Within r2SCAN, B2 TiRh is found to have a D(E) averaged from about 0.2 eV below to about 0.2 eV above E_F of 1.350 states/eV per atom and a mean Fermi speed of 3.598 10⁵ m/s.
MoPdGe (P4/nmm, No. 129) was studied in WC, where its D(E) averaged from about 0.2 eV below to about 0.2 eV above E_F equals 0.632 states/eV per atom.
PdPb2 (I4/mcm) (+1.5% uniaxial strain along [001]) was studied in PBE, where its D(E) averaged from about 0.2 eV below to about 0.2 eV above E_F equals 0.524 states/eV per atom, its total energy per atom referenced to zero strain equals 1.134 meV atom⁻¹ and its uniaxial stress σ (positive in tension) equals 0.921 GPa.
Within PBEsol, Ba2PbSnO6 (P4/mmm, No. 123) (-0.5% uniaxial strain along [110]) (remark: doubtful: the average over energy may be far from the value at the Fermi level itself, and can even change the other way) is found to have a D(E) averaged from about 0.2 eV below to about 0.2 eV above E_F of 0.210 states/eV per atom.
Within PBEsol, Au2TiCO (Amm2, No. 38) (remark: doubtful) is found to have a D(E) averaged from about 0.2 eV below to about 0.2 eV above E_F of 0.508 states/eV per atom.
Within r2SCAN, SrCaRu2O6 (I-42m) is found to have a D(E) averaged from about 0.2 eV below to about 0.2 eV above E_F of 0.293 states/eV per atom, a degree of spin polarisation around E_F of -92.82 % and a maximum local spin moment of 1.457 Bohr magnetons.
Within PBE, Co5Cu (P-3m1, No. 164) (-1.6% biaxial strain in the (0001) plane) is found to have a D(E) averaged from about 0.2 eV below to about 0.2 eV above E_F of 1.034 states/eV per atom, a degree of spin polarisation around E_F of -69.48 %, a maximum local spin moment of 1.644 Bohr magnetons and a mean in-plane stress (negative in compression) of -7.574 GPa.
α-Zr (P63/mmc) was studied in LDA, where its D(E) averaged from about 0.2 eV below to about 0.2 eV above E_F equals 1.041 states/eV per atom.
TiAgGe (I4/mmm, No. 139) was studied in PBE, where its D(E) averaged from about 0.2 eV below to about 0.2 eV above E_F equals 0.386 states/eV per atom.
La2FeAlO6 (R-3, No. 148) was studied in PBEsol (remark: doubtful), where its D(E) averaged from about 0.2 eV below to about 0.2 eV above E_F equals 0.503 states/eV per atom, its degree of spin polarisation around E_F equals -100 % and its maximum local spin moment equals 0.879 Bohr magnetons.
Within r2SCAN, ordered Hf0.5Ti0.5GeSi (F222, No. 22) (-2.4% biaxial strain in the (001) plane) is found to have a D(E) averaged from about 0.2 eV below to about 0.2 eV above E_F of 0.326 states/eV per atom, a total energy per atom referenced to zero strain of 16.82 meV atom⁻¹ and a mean in-plane stress (negative in compression) of -7.736 GPa.
ordered Hf0.4Zr0.6N (C2/m, No. 12) (+1.5% shear strain between [001] and [010]) was studied in r2SCAN, where its D(E) averaged from about 0.2 eV below to about 0.2 eV above E_F equals 0.309 states/eV per atom.